Task: estimate the HSE06 hybrid DFT result for CeS<sub>2</sub> (P2<sub>1</sub>/c, no. 14).
Answer: calculated lowest direct bandgap 1.68 eV

Q: What does HSE06 hybrid DFT give for Cs2KZrCl6 (Fm-3m)?
A: The calculated lowest direct bandgap is 1.66 eV.